Formula & Space group & System & Method & Remark & Result \\
\hline
IGZO & P2/m, no. 10 & Ga-site Rh (RhGa), Ga and Zn ordered in rows, charge 0, spin 1, about Cs symmetry, nucleus: Ga with 5 O at 1.87 to 2.19 Å, 3.35 Å from the atom with the most spin, mean of 2 alike & HSE06 & the isotropic part lacks core polarization & Fermi contact term for ⁶⁹Ga 20.6 MHz; dipolar hyperfine coupling T(⁶⁹Ga) (A∥ = A_iso + 2T) 1.61 MHz \\
polar orthorhombic (Pca21) HfO2 with Al on 12.5% of the cation sites and W on 6.25% of the cation sites & - & zero stress, one Hf26Al4W2O64 SQS supercell, coherent switching path through the t-phase & r²SCAN+rVV10 & not checked against measurements; the tetragonal structure is distorted & ΔE between final and initial polarization states, E_final − E_initial, with dopants kept on their original sites -14.9 meV per formula unit; spontaneous polarization Ps (half the switched charge along c) 40.0 μC/cm2 \\
a 5-atom Pd cluster on hydroxylated monoclinic HfO2(-111), with 2.3 terminal OH and 2.3 bridging OH per nm² & - & lowest form found, unreacted with the surface & PBEsol & the same calculation in r2SCAN+rVV10 missed its lab check; may include a change of the surface itself; a cluster reacted with the surface in this method & energy required to detach a single atom from the cluster onto the bare surface as an isolated adatom 0.56 eV \\
F-43m ZnTe containing 2.8×10²⁰ cm⁻³ of In_Zn defects (1.56% of Zn sites) & - & r2SCAN+rVV10-optimized lattice of the undoped material, ordered uncharged dopants & r²SCAN & not checked against measurements & average linear lattice strain if the cell were allowed to relax 0.211 %; relative change in lattice parameter per unit dopant concentration 7.61 Å3; calculated lattice-strain contribution to the doping-induced band gap change -0.032 eV \\
indium phosphide & - & Mg–P defect pair (MgIn–PIn), lowest-energy configuration for each charge state & HSE06 & a charge isn't stable at this strain & variation in defect formation energy with Fermi level at the top of the valence band, charge state -1, isotropic volume change of +1.5% 90 meV; strain-induced change in formation energy of the defect in charge state -1 with the Fermi level at the valence band maximum, most favourable orientation, (001) biaxial strain of +2% -39 meV \\
H at an interstitial site in amorphous In-Sn oxide (In:Sn = 9:1 at. ratio) & - & - & r²SCAN & a learned potential made the glass; not checked against measurements; the RPA puts such levels lower in energy & inter-sample SD of the (+1/-1) defect transition level from each charge state's minimum-energy site (non-hydride configurations excluded at q = -1) 0.11 eV \\
amorphous In-Ga oxide (In:Ga = 1:5) & - & O atom (neighbours Ga at 1.89 Å (which has 4 O), Ga at 1.93 Å (5 O), In at 2.25 Å (6 O), Ga at 2.26 Å (5 O)), defect-free, quenched sample 6, 1 eV broadening, energy scale calibrated to ZnO's measured peak & r²SCAN with half a core hole & not checked against measurements; a learned potential made the glass & oxygen K-edge photoabsorption cross section at peak 1 of 2 1.17 Mb; oxygen K-edge photoabsorption cross section at peak 2 of 2 0.91 Mb \\
Ir(hfac)(CO)2 adsorbed on Ir(111) precovered with 7.4 Si per nm² & - & 1.61 nm² cell, hfac: hexafluoroacetylacetonate & RPBE//rev-vdW-DF2 & the same calculation in rev-vdW-DF2 missed its lab check on clean surfaces; the surface itself rearranges & chemisorption or physisorption energy (negative if bound) -1.25 eV; coverage-induced change in adsorption energy from the clean surface (positive if weaker) -1.18 eV \\
amorphous In-Ga-O with In:Ga = 1:1 & - & O atom (bonded to 1 In and 2 Ga; 2.71 Å from the defect) at an O vacancy holding one H (charge -1; as H on metal; the missing O was bonded to 1 In and 2 Ga; nearest metals Ga at 1.6 Å, Ga at 1.6 Å, In at 2.3 Å, In at 3.4 Å and Ga at 3.6 Å) & LAK on r²SCAN geometries & such values missed their lab check; a learned potential made the glass; metals trap two of the electrons, and in HSE06 such forms are almost never as stable as charge +1 & electric quadrupole coupling constant C_Q of the O-17 nucleus 3.65 MHz \\
gallium phosphide & - & Sb interstitial (Sb_i), in the energetically most favorable arrangement on its migration route & r²SCAN & a rival form or path lies close; not checked against measurements & relaxation volume of the defect with charge -1, electron chemical potential at the VBM 37.7 Å3; defect relaxation volume in charge state -1 at EF = E_CBM 40.7 Å3 \\
gas-phase ion-pair formation e⁻ + Nb(iPr)F4 → Nb(iPr)F3⁺ + F⁻ + e⁻ & - & - & ωB97M-V//ωB97X-D3(BJ) & not checked against measurements & thermochemical onset at 0 K 9.15 eV \\
amorphous Ga-Zn-O with Ga:Zn = 2:1 & - & O atom (bonded to 2 Ga and 2 Zn; 3.00 Å from the defect) at an O vacancy (charge +2; the missing O was bonded to 2 Ga and 1 Zn; nearest metals Ga at 1.9 Å, Ga at 2.0 Å, Zn at 2.0 Å, Zn at 3.2 Å and Ga at 3.3 Å) & HSE06 on r²SCAN geometries & such values missed their lab check; a learned potential made the glass; includes a lasting rearrangement of the glass; the sign means little, as η is near 1 & electric quadrupole coupling constant C_Q of the O-17 nucleus -2.12 MHz \\
molybdenum phosphide & P-6m2, no. 187 & vanadium interstitial migration & r²SCAN & not checked against measurements & energy barrier for migration parallel to [001] 0.85 eV; Em (3D) 1.52 eV; transition-state solution energy of V, highest saddle, vs. elemental bulk V 5.88 eV \\
adsorbate-free Ru(0001) & - & band of the symmetric Ru-N stretch of N bonded to C and three Ru (mixed with the motion of the slab's own bonds; one mode per cell) at the reacting site after the step NMe2* → NMe* + CH3* (earlier: NMe2 is adsorbed alone), simulation cell of 1.0 nm² & r²SCAN+rVV10 & not checked against measurements; the product may have lower forms & absolute IR intensity A per cell (E-field perpendicular to the surface) 0.1 km/mol \\
HfSiO4 in non-crystalline form & - & reaction Si-O + CH3OH → Si-OCH3 + H-O of one molecule with one Si-O bond, at one 1.59 Å bond picked for a low product, with the attacked Si bonded to 4 O, and the leaving O to 1 Si and 1 Hf at an angle of 103° to the bond, with the molecule beside it, before it reacts & r²SCAN+rVV10 & a learned potential made the glass; other bonds change too & Bader effective charge of the Si being attacked 3.22 e; net Bader charge on the departing O -1.47 e; net Bader charge on the reacting molecule's O -1.23 e; AIM charge on the hydrogen atom being transferred 0.65 e \\
the reaction SiI2OCH(CH3)2* → SiIOCH(CH3)2* + I* on Si/Ti-terminated C54-TiSi2(131) (axes a < b < c) & - & - & rev-vdW-DF2 & this method missed its lab check & activation energy from the adsorbed reactant 0.01 eV \\
GeO2-on-germanium system with (001) substrate orientation & - & Ge atom (bonded to 1 O at 1.80 Å and 3 Ge at 2.42 to 2.44 Å; 1.7 Å into the Ge from the interface) in a stack & HSE06 ΔSCF & atoms' shifts narrowly missed their lab check; one small model of the interface & ΔEB(Ge 2p) referenced to the average line position inside the germanium 0.51 eV \\
amorphous indium gallium zinc oxide with an atomic ratio of In:Ga:Zn = 1:2:1 & - & nearest metal to an H on metal at interstitial H (charge -1) & r²SCAN ΔSCF & not checked against measurements; a learned potential made the glass; without the cell's charged background, about 0.2 eV higher per unit of positive charge; most sites include a lasting rearrangement of the glass; most sites probably have a lower form & site-averaged Ga 2p CLS (15 Ga sites, site BE minus mean Ga BE in the defect-free film) -0.30 eV; lowest Ga 2p chemical shift from the mean gallium binding energy in the defect-free film (15 sites where the atom is gallium) -0.74 eV; Ga 2p core-level binding energy shift relative to the Ga average in the defect-free film (maximum over 15 sites where the atom is Ga) 0.30 eV; Ga 2p XPS binding energy shift from the gallium average of the defect-free film, mean of the 7 sites coordinated to 3 O and 1 H -0.29 eV; Ga 2p XPS binding energy shift from the gallium average of the defect-free film, mean of the 8 sites coordinated to 4 O and 1 H -0.30 eV; site-averaged Zn 2p CLS (12 Zn sites, site BE minus mean Zn BE in the defect-free film) -0.03 eV \\
cubic Sc2O3 & Ia-3 & F on O's site, net spin 1 μB at charge 0 and 0 μB at charge -1 & DD-r²SCAN & - & E(0/−) - E_VBM 6.03 eV; E_CBM - E(0/−) 0.68 eV \\
amorphous indium gallium zinc oxide with an atomic ratio of In:Ga:Zn = 1:4:1 & - & Ga atom (bonded to 4 O; 3.85 Å from the defect) at interstitial H (charge +1; as a hydroxyl; nearest metals Ga at 2.3 Å, Zn at 2.3 Å, Ga at 2.4 Å, Ga at 2.5 Å and In at 2.8 Å) & HSE06 on r²SCAN geometries & such values missed their lab check; a learned potential made the glass; the sign means little, as η is near 1 & nuclear quadrupole coupling constant C_Q of ⁷¹Ga 17.9 MHz \\
amorphous Ta2O5 & - & reaction Ta-O + H2S → Ta-SH + H-O of one molecule with one Ta-O bond, at one 2.02 Å bond picked as typical, with the attacked Ta bonded to 6 O, and the leaving O to 2 Ta at an angle of 167° to the bond & r²SCAN+rVV10 & a learned potential made the glass; other bonds change too; the attacked bond doesn't fully break & reaction-energy zero-point correction ΔZPE (free gas and pristine glass as reference) 0.17 eV \\
single interstitial K atom in a-Ti38B25N37 & - & initial guess: largest voids, structure relaxed, mean across sites & r²SCAN & not checked against measurements; a learned potential made the glass & formation energy in the K-rich limit (bulk K reference) 2.01 eV \\
F-43m InSb containing 2.3×10²⁰ cm⁻³ of Si_In defects (1.56% of In sites) & - & periodically arranged neutral impurities, cell dimensions from r2SCAN+rVV10 for the undoped crystal, no spin-orbit interaction & TASK on r²SCAN geometries & the same calculation in HSE06 missed its lab check & Burstein–Moss shift ΔEBM (undoped host, rigid bands, same electron concentration) 0.963 eV; optical mass for the same number of electrons added to the frozen bands of the undoped host 0.175 m_e; unscreened plasmon energy of the undoped host at matched electron density in the rigid-band approximation (RBA) 1.33 eV \\
the reaction MoO2I2* → MoO2I* + I* on Mo(110) precovered with 5.3 I per nm² & - & 1.12 nm² cell & harmonic transition-state theory on rev-vdW-DF2 & this method missed its lab check on clean surfaces' barriers; the layer rearranges into a higher form than its reference, and a lower one may exist; no saddle, and the path may rise further; may be too fast, as any rise to the separated fragments isn't counted & log10 of the forward rate coefficient in s⁻¹ at 200 °C 6.3; log10 of the forward rate coefficient in s⁻¹ at 300 °C 7.4; log10 of the forward rate coefficient in s⁻¹ at 400 °C 8.1; log10 of the reactive sticking probability at 300 °C, assuming no blocking by the layer 0.0 \\
gallium nitride & - & Mn–vacancy defect pair (MnGa–VGa), lowest-energy configuration for each charge state & HSE06 & the spin is unsure; not checked against measurements & ΔE^f (q = 0, hydrostatic, ΔV/V0 = -1.5%) 49 meV; ΔE^f (q = 0, hydrostatic, ΔV/V0 = +1.5%) -67 meV; strain-induced shift in formation energy under -2% in-plane biaxial strain on (001), charge state q = 0 138 meV; strain-induced shift in formation energy under +2% in-plane biaxial strain on (001), charge state q = 0 -286 meV; strain-induced shift in formation energy for the lowest-energy defect orientation, uniaxial stress along [100], -1% strain, q = 0 21 meV; strain-induced shift in formation energy for the lowest-energy defect orientation, uniaxial stress along [100], +1% strain, q = 0 -54 meV \\
α-cristobalite SiO2(101) with 4.9 single silanols per nm² & - & band of the O-H stretch of hydrogen-bonded OH bonded to Si (the lower in wavenumber of 2 such; one mode per cell) at the reacting site after the step Sn-O-H* + HfCl4 → Sn-O-HfCl3* + HCl (earlier: SnCl4 binds at O-H and loses Cl as HCl, then H2O replaces the grafted group's Cl with OH, releasing HCl (three times)), 1.6 nm² cell & PBEsol & the product may have lower forms & mean internuclear distance r of the bonds taking part in the stretch 0.989 Å \\
4H-silicon carbide & P63mc, no. 186 & vacancy–H defect pair (Va_Si–H_i), lowest-energy configuration for each charge state & DD-r²SCAN & the spin is unsure; its two charges lie on unlike sites or axes; not checked against measurements & E(−/2−) - E_VBM 2.46 eV; pressure dependence of the (-1/-2) level above EV, d(ET − EV)/dP 6 meV/GPa; pressure derivative of the (-1/-2) level depth below the conduction-band minimum -4 meV/GPa \\
an O vacancy with added F near the interface of amorphous Al2O3 on amorphous SiO2 & - & 2.1 Å into the amorphous Al2O3 from interface 1 & r²SCAN & one site in one model; an unsure charge correction; a lower structure may be missing; not checked against measurements & Eb(F) referenced to F interstitial 5.1 Å inside a-Al2O3, bound > 0, EF = EV of a-Al2O3 1.46 eV; energy to release F to an interstitial site 5.1 Å into amorphous Al2O3, Fermi level at mid-gap of amorphous Al2O3 1.46 eV \\
AlCl3I adsorbed on Al/Cu-terminated η2-CuAl(001) (axes b < c < a) & - & - & rev-vdW-DF2 & this method missed its lab check; some starts fell apart, so it may be short-lived & formation energy ΔEf with respect to solid aluminum and gaseous HCl, HI and H2 -6.78 eV \\
CaTiO3 in the perovskite structure with 1 La and 1 Al substituting for Ca and Ti, respectively, per 8 f.u. & - & single SQS, zero stress, space group P1, pseudocubic axes with a ≤ b ≤ c & r²SCAN+rVV10 & not checked against measurements; the perovskite cell's tilts and polarity may come from its cation order & ⟨B–X–B⟩ angle (B = octahedral cation, X = bridging anion) 156.4 degrees; greatest deviation of any interaxial angle from 90° 0.5 degrees \\
abstraction reaction H + V(N(CH3)2)4 → V(CH3NCH2)(N(CH3)2)3 + H2 (gas phase) & - & - & PBE0-D3(BJ)//ωB97X-D3(BJ) & the same calculation in ωB97M-V missed its lab check on activation energies & 298 K activation enthalpy for the triplet channel measured from the separated-reactant asymptote -6.8 kJ/mol \\
the gas-phase reaction SnCpMe3 → SnMe3 + Cp & - & - & a collision-limit estimate on ωB97M-V//PBE0-D3(BJ) & not checked against measurements & common logarithm of an upper bound on the high-pressure-limit rate constant in s⁻¹ at 300 °C -2.3; common logarithm of an upper bound on the high-pressure-limit rate constant in s⁻¹ at 400 °C 0.9 \\